DFT results

When SrAgAlGa5 [P4mm] is calculated with r²SCAN+SOC (remark: doubtful: the cell and its end members may not have kept one structure), the mixing enthalpy with respect to P4/mmm SrAgAl6 and P4/mmm SrAgGa6 is 13.94 meV per atom.